Computed values

compound	system	method	remark	result
Ge(111) with a monolayer of H (one on each outermost Ge atom)	etch step (*Ge)3Ge(OH) + H2O(g) + NH3(g) → (*Ge)2Ge(OH)2 + *GeH + NH3(g) (H2O breaking the Ge-Ge back bond, with NH3 as the proton's relay), 1.25 nm² supercell	r²SCAN+rVV10	not checked against measurements	co-adsorption energy of both molecules before reaction (negative if bound) -0.92 eV; reaction energy (from the separated reactants to the separated products) 0.67 eV; reaction energy (from the separated reactants to the separated products, at the best site found) 0.60 eV; reaction energy (from the separated reactants to the adsorbed products, before desorption) 0.45 eV; desorption energy of the gaseous product 0.22 eV
sapphire (alumina)	C atom occupying an O lattice site neighboring a Zn atom occupying an Al lattice site, charge 0, spin 1/2, about C1 symmetry, nucleus: O with 4 Al at 1.83 to 1.98 Å, 2.5 Å from the atom with the most spin	HSE06 hybrid DFT	this charge is never the stable one	net p spin on the atom (in its PAW sphere) 0.043 electrons